DFT results

formula & symmetry & system & functional & remark & result \\
\hline
cobalt disilicide & Fm-3m & one P atom captured by the Co monovacancy, Co vacancy creation plus P insertion beside 8 Si, chemical potentials set by P2 gas and pure cobalt & r²SCAN+rVV10 on rescaled r²SCAN geometries & not checked against measurements & solution energy without ZPE correction 0.28 eV; zero-point-corrected dissolution energy (zero-point term from r²SCAN) 0.31 eV \\
vanadium aluminium carbide & P6$_{3}$/mmc & germanium-on-aluminum substitution & PBEsol on r²SCAN geometries & not checked against measurements & dissolution energy of Ge with elemental bulk Ge and Al as reference states -0.08 eV \\
ruthenium interstitial in amorphous La$_{2}$O$_{3}$ & - & q = +4, midgap Fermi level, mean over the most stable site in each supercell & HSE06 on r²SCAN geometries & not checked against measurements; a learned potential made the glass; the glass settled further in some cells & formation energy with μ_Ru set to the energy of an isolated Ru atom -4.20 eV \\
W2C & P-31m & Li on W's site & RPBE on r²SCAN geometries & not checked against measurements & dissolution energy of Li with elemental bulk Li and W as reference states -0.13 eV \\
an extra Al atom in amorphous As2Se3 & - & charge +1, Fermi level at mid-gap, mean over cells' lowest sites & r²SCAN+rVV10 on r²SCAN geometries & not checked against measurements; a learned potential made the glass; the guest binds to a flaw of the glass in some cells & solution energy with bulk aluminum as the reference state -1.69 eV; formation energy with μ_Al set to the energy of an isolated Al atom -5.43 eV \\
elemental silver & Fm-3m & carbon at an interstitial site, energetically preferred site, surrounded by 6 Ag, C chemical potential set by diamond & r²SCAN+rVV10 on rescaled r²SCAN geometries & the same calculation in r2SCAN missed its lab check on heats of solution & solution energy without ZPE correction 4.10 eV \\
iridium monosilicide & Pnma & ruthenium-on-silicon substitution & RPBE on r²SCAN geometries & not checked against measurements & dissolution energy of Ru with elemental bulk Ru and Si as reference states 3.35 eV \\
Ta5N6 & P63/mcm & interstitial Bi & PBEsol on r²SCAN geometries & not checked against measurements; it pushes an atom of Ta off its site & E$_{sol}$(Bi) vs. bulk Bi 7.59 eV \\
ScAl & Pm-3m & rhenium-on-aluminum substitution & PBEsol on r²SCAN geometries & not checked against measurements & dissolution energy of Re with elemental bulk Re and Al as reference states -0.03 eV \\
beryllium interstitial in amorphous TiN & - & initially placed in the largest voids and relaxed, averaged over sites & RPBE on r²SCAN geometries & not checked against measurements; a learned potential made the glass & solution energy with bulk beryllium as the reference state -0.17 eV \\
titanium disilicide & Cmcm & aluminum-on-titanium substitution & PBEsol on r²SCAN geometries & not checked against measurements & dissolution energy of Al with elemental bulk Al and Ti as reference states 3.67 eV \\
niobium subnitride & P-31m & yttrium-on-niobium substitution & PBEsol on r²SCAN geometries & not checked against measurements & dissolution energy of Y with elemental bulk Y and Nb as reference states 0.54 eV \\